Calculated properties

Crystal; Symmetry; System; Theory; Remark; Computed energy gap [eV]
indium(II) sulfide; -; nanosheet, constrained to the InSe lattice; PW91+SOC; -; 1.91
YFe2; P63/mmc, no. 194; NSP calculation; DFT-PBEsol; -; 0.00
Hg2SeTe; P3m1; -; r2SCANh; doubtful: the k-mesh, or the interpolation on it, may be too coarse; 0.23
ordered In0.5Ga0.5Se; P3m1, no. 156; +3% strain applied along the [11-20] axis; DFT (LDA); -; 0.00